Computed values

compound  system  theory  remark  phonon frequency (below which 50% of the heat is carried) [THz]  phonon mean free path (below which 50% of the heat is carried) [nm]
4H-silicon carbide  Y on the C site (Y_C), RTA solution at 300 K, 4H lattice with 1·10²⁰ cm⁻³ Y_C(k) centers, off-site geometry, q = +2, 1 unpaired electron each, ignoring phonon scattering by electrons and holes  PBEsol (partly with r2SCAN force constants) + T-matrix and Boltzmann transport  the same calculation in r2SCAN missed its lab check on dopants that give free carriers; the defect's scattering is probably a little low; leaves out scattering by the defect's spin or reorientation; from a small supercell, whose images affect the defect strongly  2.0  1600